{"formula": "PdCsO₆Br", "sg": "P312", "case": "biaxially strained by +0.75% in the (11-20) plane", "xc": "PBEsol", "cell volume per atom [Å³/atom]": 17}
{"formula": "PNO₂F₆", "sg": "C2/m", "xc": "rev-vdW-DF2", "remark": "doubtful", "unit cell dimension a [angstrom]": 8.672, "lattice parameter c [angstrom]": 4.851}
{"formula": "1T-Sc2CCl2", "sg": "P-3m1", "xc": "r2SCAN+D3(BJ)", "compression modulus [GPa]": 50}
{"formula": "GeSc2Se2Te2", "sg": "R-3m", "xc": "SevenNet-l3i5 (machine-learned potential)", "compression modulus [GPa]": 13}